Calculated properties

At the PBEsol with ACBN0's U's level, Cu2GeSe2S [Cc] shows an average ACBN0 Hubbard U on the p orbitals of the most electronegative anion of 0.40 eV. According to PBEsol with ACBN0's U's, monoclinic magnesium tungstate has an average ACBN0 Hubbard U on the p orbitals of the most electronegative anion of 8.6 eV.